Simulation summary

According to r2SCAN+rVV10, a gain peak (mostly the C-H stretch of CH3 bonded to Ru and Si; the higher in wavenumber of 2 such) in the infrared difference spectrum (after less before, reacting groups only, field normal to the surface, 20 cm-1 line width) of the step SiHMe3 → SiMe3* + H* on bare (0001)-oriented Ru (in-plane cell area of 1.0 nm²) (remark: not checked against measurements; the product may have lower forms) has an IR intensity gain per cell, expressed as a single line of equal peak height of 6.2 km/mol.

According to r2SCAN+rVV10, Nb adatom at a close-packed Al(100) step (remark: this method missed its lab check on metal adatoms; the adatom is metastable, as it's lower once it enters or rearranges the surface; functionals disagree on its spin) has an adsorption energy at the base of the step, with respect to an isolated atom (negative means binding) of -4.932 eV.

At the PW6B95-D3(BJ)//ωB97X-D3(BJ) level, Rh(acac)(CO) + HBr → RhH(acac)Br(CO) (gas-phase oxidative addition) (acac: acetylacetonate) (remark: the same calculation in ωB97M-V missed its lab check on transition metals' reaction enthalpies) shows a ΔHr(T = 298 K) of -134.0 kJ/mol.

According to HSE06 on r2SCAN+rVV10 geometries, a free-standing (100) film of 8 cation layers cut from non-polar orthorhombic (Pbcn) Hf0.5Zr0.5O2 (indexed on a 4.9 × 5.7 × 5.2 Å cell, Hf and Zr in alternate planes, bare) (remark: not checked against measurements; it may have no barrier to the lower form; only metastable) has a surface energy γ (mean of both faces) of 1.88 J m⁻², an energy difference E − Em (m: bulk monoclinic P21/c phase) of 518.9 meV per cation and a size of the vacuum-level shift from one face to the other of 0.00 eV.